Calculated properties

Compound & Symmetry & Functional & Remark & Energy of mixing from MgCrO4 and MgMoO4 in the Cmcm structure [meV/atom] \\
\hline
Mg$_{2}$CrMoO$_{8}$ & Amm2, #38 & PBE & doubtful: it includes the strain energy of another functional's geometry & 5.625 \\